Calculated properties

We ran r2SCAN on HSE06 geometries on a Mg_Al-Y_Al pair in aluminium nitride (charge +1, spin 1, about C1 symmetry, nucleus: Al with 4 N at 1.86 to 1.90 Å, 3.31 Å from the atom with the most spin) and found that its e²qQ/h of ²⁷Al is 4.29 MHz and its Voronoi atomic spin population ρ is -0.006 electrons.

We ran DD-PBE0 on HSE06 geometries on N on O's site next to a vacancy of Al in θ-Al2O3 (space group C2/m) (charge -3, spin 1/2, on the Al site with 4 O at a mean 1.77 Å and the O site with 3 Al at a mean 1.83 Å, about Cs symmetry, nucleus: Al with 4 O at 1.76 to 1.83 Å, 2.47 Å from the atom with the most spin, mean of 2 alike) and found that its e²qQ/h of ²⁷Al is -9.62 MHz and its Voronoi atomic spin population ρ is -0.004 electrons.